Calculated properties

| crystal | symmetry | method | magnetization M [μ_B/atom] |
|---|---|---|---|
| SrVZnF6 | #149 | GGA-PBEsol | 0.33 |